First-principles data

- InGa3Te4 (P3m1): optB88-vdW density of states N(E) averaged over approximately E_F ± 0.4 eV 0.040 states/eV per atom
- LiMg7 (P-6m2), under +0.5% of biaxial strain in the (0001) plane: PBE+D3(BJ) density of states N(E) averaged over approximately E_F ± 0.4 eV 0.398 states/eV per atom
- Ti2ZnSn (No. 47), neutral point defect V(Sn), 32-atom simulation cell: PBEsol density of states N(E) averaged over approximately E_F ± 0.4 eV 0.878 states/eV per atom
- Cu3Se2 (Cmm2): PBE+D3(BJ) density of states N(E) averaged over approximately E_F ± 0.4 eV 0.474 states/eV per atom
- TiCrC2 (No. 166): r2SCAN density of states N(E) averaged over approximately E_F ± 0.4 eV 0.526 states/eV per atom
- MoNbSe4 (P-6m2), neutral Mo-on-Se antisite (next to 3 Mo), 24-atom cell: GFN1-xTB (tight binding) (remark: doubtful: it relaxed to a cell whose proportions differ from the given one's by over 8%) density of states N(E) averaged over approximately E_F ± 0.4 eV 0.689 states/eV per atom
- pyrite-type PdSb2, point defect Ge(Sb), Ge doping level: 6.25%: PBEsol density of states N(E) averaged over approximately E_F ± 0.4 eV 0.353 states/eV per atom
- Co2CrSi Heusler alloy, point defect As(Si), site fraction 1/8: r2SCAN density of states N(E) averaged over approximately E_F ± 0.4 eV 0.401 states/eV per atom, total spin magnetic moment of the cell 33 Bohr magnetons, maximum site-projected spin moment 2.148 Bohr magnetons
- TaNbCN (P3m1): r2SCAN density of states N(E) averaged over approximately E_F ± 0.4 eV 0.484 states/eV per atom
- Ti3AlC (No. 166), point defect B(C), site fraction 1/7: PBEsol density of states N(E) averaged over approximately E_F ± 0.4 eV 0.627 states/eV per atom
- pyrochlore Y2Ru2O7, neutral point defect V(O) (next to 4 Y), 44-atom simulation cell: r2SCAN density of states N(E) averaged over approximately E_F ± 0.4 eV 0.239 states/eV per atom, spin polarization around the Fermi energy -99.27 %
- Co4Ag3Pd (No. 166): PBEsol density of states N(E) averaged over approximately E_F ± 0.4 eV 1.197 states/eV per atom, spin polarization around the Fermi energy -75.46 %, maximum site-projected spin moment 1.801 Bohr magnetons
- WMo3Te8 (Pm), Sb substituting for Te (site 1 of 8), 12.5% Sb: WC density of states N(E) averaged over approximately E_F ± 0.4 eV 0.332 states/eV per atom
- LaY3Se4 (No. 221), point defect Lu(La), site fraction 1/4: LDA density of states N(E) averaged over approximately E_F ± 0.4 eV 0.516 states/eV per atom
- LiGaTe2 (No. 160), point defect Ti(Ga), site fraction 1/7: PBE density of states N(E) averaged over approximately E_F ± 0.4 eV 0.165 states/eV per atom, spin polarization around the Fermi energy 47.09 %, total spin magnetic moment of the cell 0.916 Bohr magnetons, maximum site-projected spin moment 0.901 Bohr magnetons
- Rh2CdGe3 (No. 42): SCAN density of states N(E) averaged over approximately E_F ± 0.4 eV 0.433 states/eV per atom
- Hf2Ta3Nb3C8 (Cm), O substituting for C (site 1 of 8), 6.25% O: PBEsol density of states N(E) averaged over approximately E_F ± 0.4 eV 0.290 states/eV per atom
- MgYAg (P31m): vdW-DF-C09 density of states N(E) averaged over approximately E_F ± 0.4 eV 0.862 states/eV per atom
- ordered Zr0.5Ti0.5S1.5Se0.5 (No. 156): r2SCAN density of states N(E) averaged over approximately E_F ± 0.4 eV 0.201 states/eV per atom
- In2AsN (No. 115), point defect Si(N), Si doping level: 25%: PBEsol density of states N(E) averaged over approximately E_F ± 0.4 eV 0.254 states/eV per atom
- Fe2OSe (No. 65), point defect As(O), site fraction 1/8: PBEsol density of states N(E) averaged over approximately E_F ± 0.4 eV 0.896 states/eV per atom, total spin magnetic moment of the cell 0.003 Bohr magnetons, maximum site-projected spin moment 2.605 Bohr magnetons
- Ti8CN3 (No. 65), point defect O(N) (site 2 of 2), site fraction 1/6: r2SCAN density of states N(E) averaged over approximately E_F ± 0.4 eV 0.470 states/eV per atom
- PdPtGe2 (Pmc21): PBE density of states N(E) averaged over approximately E_F ± 0.4 eV 0.281 states/eV per atom
- theta-TaN (P-6m2), Hf substituting for Ta, 1 in 18: WC (remark: doubtful) density of states N(E) averaged over approximately E_F ± 0.4 eV 0.143 states/eV per atom